crystal  case  functional  remark  ¹³C Fermi contact term a [MHz]  axial component b of the carbon-13 hyperfine tensor (A∥ = a + 2b) [MHz]
4H-SiC  nearest-neighbor B_{Si}–B_{Si} pair, 4H polytype, charge -1, spin 1/2, on the hexagonal site of Si and the hexagonal site of Si, about C1 symmetry, nucleus: C with 4 Si at 1.88 to 1.89 Å, 2.95 Å from the atom with the most spin  r2SCAN on HSE06 geometries  in a test radical the isotropic part was over 25% off the all-electron value  14.3  3.77